Calculated properties

Si(110) covered by Ag<sub>2</sub>MoO<sub>4</sub>(110) | r²SCAN+rVV10 with HSE06 band edges | hole barrier from Ag<sub>2</sub>MoO<sub>4</sub> into Si: -1.01 eV | electron barrier from Si into Ag<sub>2</sub>MoO<sub>4</sub>: 1.37 eV
TbZn(110)/Ra(110) junction | r²SCAN+rVV10 | ideal work of separation (W<sub>sep</sub>): 1.12 J/m² | shortest film–substrate distance: 3.60 Å | Φ(TbZn) − Φ(Ra): 1.25 eV
interface between Ni(111) and NaTaO<sub>3</sub>(001) (orthorhombic perovskite type) | r²SCAN+rVV10 with HSE06 band edges | φ<sub>Bn</sub>: 0.390 eV
P63/mmc BN(0001) on R-3m B(10-11) | r²SCAN+rVV10 | shortest film–substrate distance: 1.72 Å | interface dipole barrier: -1.13 eV